Calculated properties

bare Pt(111), surface Pt atom (bonded to 9 Pt, and to F of the adsorbate; level with the adsorbate-free surface's top heavy atom; one of 2 alike) beside reacted ClF3 (split into ClF (on Pt) and 2 × F (on Pt)), coverage 0.94 per nm² by RPBE ΔSCF on r2SCAN+rVV10 geometries (remark: its lab check passed, but had no case like this; other products may be lower) => Pt 4f7/2 binding energy (referenced to the Fermi level, calibrated to one measured line) 71.21 eV, ΔBE(Pt 4f7/2) vs. the substrate peak 0.15 eV